Compound & Symmetry & Theory & Remark & Result & lab value \\
\hline
Cs1 Se2 V1 & No. 98 & r2SCAN+rVV10 & - & mass per unit volume 3.84 g/cc; formation energy with respect to competing phases 314 meV/atom; atomization energy per atom 3.70 eV atom⁻¹ & - \\
Cu1 P2 Pd1 V1 & No. 115 & r2SCAN+rVV10 & - & mass per unit volume 5.88 g/cc; atomization energy per atom 4.56 eV atom⁻¹; DOS(EF) 0.275 per eV per atom & - \\
In1 Si1 & No. 216 & r2SCAN & - & enthalpy of formation 0.46 eV atom⁻¹ & - \\
Cu2 F6 Tc1 & No. 162 & r2SCAN & - & magnetization M 0.00 μB per atom & - \\
Fe5 Mn4 & No. 139 & r2SCAN & - & enthalpy of formation 0.12 eV atom⁻¹ & - \\
Ba2 K1 Nb2 O9 Ru1 (10-10) & No. 164 & r2SCAN & - & work function 3.75 eV & - \\
B10 Ba5 Ge1 O30 Ti4 & No. 15 & r2SCAN+rVV10 & - & magnetization M 0.00 μB per atom & - \\
K9 Sb1 Te17 Ti9 & No. 156 & r2SCAN & - & enthalpy of formation -1.00 eV atom⁻¹ & - \\
sodium carbide & No. 71 & LAK & - & magnetization M 0.00 μB per atom & - \\
Cd1 Fe4 O12 V2 & No. 64 & r2SCAN+U & - & enthalpy of formation -1.86 eV atom⁻¹ & - \\
Cd3NiCr8S16 & P63mc & r2SCAN & the magnetic order is undecided & largest site-resolved magnetic moment 2.80 Bohr magnetons & - \\
PtInSi2 & P21/c & r2SCAN & - & atomic volume 18.3 Å^3/atom & - \\
Fe1 Mo1 O4 Zn1 & No. 74 & r2SCAN+U & - & mass per unit volume 5.87 g/cc; formation energy with respect to competing phases 3 meV/atom & - \\
Mg7Zn2Fe21O39N & Cm & r2SCAN & - & magnetization M 1.07 μB per atom & - \\
LaF3 & P63/mmc & r2SCAN & - & enthalpy of formation -4.49 eV atom⁻¹ & LaF3 (P-3c1): formation enthalpy = -4.4036 eV/atom (298 K) \\
Na1 Ni2 O6 Sr2 & No. 15 & r2SCAN+U & - & mass per unit volume 5.11 g/cc; formation energy with respect to competing phases 57 meV/atom & - \\